Calculated properties

With r2SCAN+rVV10 + harmonic transition-state theory on rescaled r2SCAN geometries and vibrations, we obtain for Ar diffusing interstitially in RhAl in Pm-3m, cubic (at 1 bar Ar, assuming a dilute solution and no compound formation) (remark: not checked against measurements; the small cell strains the interstitial, raising its energy; the small cell strains the saddle, raising its energy; a lower path may have been missed) a log10 of the permeability in atoms/(m s) (100 °C) of -168.5, a log10 of the permeability in atoms/(m s) (400 °C) of -86.5 and a log10 of the permeability in atoms/(m s) (800 °C) of -48.5.
With RPBE + harmonic transition-state theory on rescaled r2SCAN geometries and vibrations, we obtain for P diffusing interstitially in TiSi2 in Cmcm, orthorhombic (kick-out configuration with P in place of Si at the energy minimum, transport along the fastest axis [001], 1 bar P2 atmosphere, hypothetical dilute solution with no compound forming) (remark: not checked against measurements; the lowest interstitial has a host atom off its site, which may take a high barrier to reach; in the undisturbed crystal it would dissolve less, bind to vacancies more strongly and perhaps move faster; one saddle of the network is mostly a move of host atoms, with an assumed prefactor; a lower path may have been missed; reaching this path from the most stable site may cost more) a log10 of the permeability in atoms/(m s) (100 °C) of -41.4, a log10 of the permeability in atoms/(m s) (400 °C) of -15.4 and a log10 of the permeability in atoms/(m s) (800 °C) of -3.2.